Simulation summary

| Crystal | Symmetry | System | Theory | Remark | Equilibrium activation energy of diffusion by Nb vacancies, from its most stable site (Nb-rich) [eV] | Equilibrium activation energy of diffusion by Nb vacancies, from its most stable site (N-rich) [eV] |
|---|---|---|---|---|---|---|
| Nb2N | P-31m | Cd impurity, element-rich limits at μi = μi(pure element) or where a vacancy formation energy reaches zero, other compounds neglected | PBEsol on r2SCAN geometries | the same calculation in r2SCAN missed its lab check | 6.26 | 4.65 |